SbAlO3 (space group R3m) by PBEsol -> volume 11 Å³/atom
Hf3TiIn2Al2 (space group I4mm) by r2SCAN -> density 9.302 g/cm³, mean distance to the nearest neighbour 2.918 Å, lattice constant a 4.239 Å, lattice constant c 17.22 Å, mean distance from Ti to its 12 nearest neighbours 2.997 Å, mean distance from Hf to its 12 nearest neighbours 3.021 Å
Sc2IrNi3 (space group R-3m), neutral Ni vacancy, 24-atom cell, from the pure elements by MACE-MPA-0 (machine-learned potential) -> formation energy 1.9 eV
TaNb2CN2 (space group P-6m2), oxygen dopant on a nitrogen site (next to 3 Nb and 3 Ta), 1 in 16 by HSE06 -> substitution energy -0.9 eV
ferroelectric lithium tantalate (space group R3c), rhenium dopant on a lithium site, 1 in 8 by PBEsol -> substitution energy 5.1 eV
ZrCo2Al (space group Fm-3m), (110) surface, 6.4 Å film by HSE06 -> magnetic moment 0.5 μB/atom
RbNaSe (space group P4/nmm), (100)-oriented surface, 12.0 Å film by MGGAC -> electron affinity 1.2 eV
La3GaO (space group P4/mmm), neutral H interstitial, 25-atom cell by LDA -> density of states within about 0.4 eV of the Fermi level 0.799 states/eV per atom
Y2OS2 (space group P21/c), (001)-oriented surface, 6.7 Å film by SevenNet-0 (machine-learned potential) -> surface energy 0.7 J/m2
HfNbAg, film with its surfaces parallel to the (100) planes, about 8 Å thick by r2SCAN -> work function 3.7 eV
MoTe2, Al substituting for Mo in a sheet, 6.25% Al by r2SCAN -> ionization potential 5.0 eV
Ba2UMnO6 (space group Fm-3m) by ωB97X -> calculated gap between filled and empty levels 6.769 eV, largest spin moment on one atom 4.475 μB
GaAl2N2As (space group P1), neutral nitrogen vacancy defect (next to 3 Al and 1 Ga), 24-atom cell by HSE06 -> density of states within about 0.4 eV of the Fermi level 0.097 states/eV per atom
Sr2Pt2Pd2P3 (space group I-4m2) by PBEsol -> volume 18 Å³/atom
alpha-quartz germanium dioxide, zinc dopant on a germanium site, 1 in 9 by PBEsol -> net spin moment of the cell 2 μB, largest spin moment on one atom 0.372 μB
CaF2-type cobalt disilicide, nickel dopant on a silicon site, 1 in 32 by SevenNet-0 (machine-learned potential) -> substitution energy -0.3 eV
HfZrC (space group P3m1), neutral hafnium vacancy defect, 27-atom cell by mBEEF -> density of states within about 0.4 eV of the Fermi level 0.704 states/eV per atom
Ta5Ru6Pt (space group C2/m), neutral tantalum vacancy defect (site 2 of 3), 24-atom cell, from the pure elements by LAK (remark: doubtful: it includes the strain energy of another functional's geometry) -> formation energy 2.7 eV
SrMo2S6 (space group C2/m) by mBJ -> calculated band gap 0.7 eV
Mg3HfIn4 (space group C2/m), tin dopant on an indium site, 1 in 16 by r2SCAN -> density of states within about 0.4 eV of the Fermi level 0.436 states/eV per atom
NbCo (space group Pnma), (001)-oriented surface, 7.5 Å film by LDA -> work function 3.9 eV
MgTl2SiTe3Se (space group Cm) by PBEsol -> electron effective mass 0.30 m_e
Sr2MgAu4Ge3 (space group P-4m2), neutral Au vacancy (site 3 of 3), 30-atom cell by r2SCAN -> mean outward shift of the defect site's first shell of neighbours -0.154 Å, largest shift of a host atom 0.420 Å
AgCrTiS4 (space group I212121), arsenic dopant on a sulfur site (next to 1 Ag, 2 Cr and 1 Ti), 1 in 16 by PBEsol -> calculated gap between filled and empty levels 0.000 eV